formula  case  functional  remark  Bader charge of the attacked Sn [e]  Bader charge of the leaving O [e]
amorphous ZnSnO3 network  reaction Sn-O + H2O → Sn-OH + H-O of one molecule with one Sn-O bond, at one 2.13 Å bond picked as typical, with the attacked Sn bonded to 6 O, and the leaving O to 1 Zn and 2 Sn at angles of 102° and 134° to the bond, before the molecule comes  r2SCAN+rVV10  a learned potential made the glass  2.53  -1.28
amorphous SnO2 network  reaction Sn-O + NH3 → Sn-NH2 + H-O of one molecule with one Sn-O bond, one typical site with d(Sn–O) = 2.07 Å, CN(attacked Sn) = 5 O, CN(leaving O) = 3 Sn, ∠Sn–O–Sn = 113° and 128° to this bond, no molecule present yet  r2SCAN+rVV10  a learned potential made the glass  2.54  -1.28